Simulation summary

According to HSE06, a Ni_i center in cubic boron nitride [F-43m] has a distance between Ni and its nearest neighbor B in the +2 charge state of 1.79 angstrom, a distance between Ni and its nearest neighbor N in the +1 charge state of 1.61 angstrom, a distance between Ni and its nearest neighbor N in the 0 charge state of 1.70 angstrom and a distance between Ni and its nearest neighbor N in the -2 charge state of 1.69 angstrom.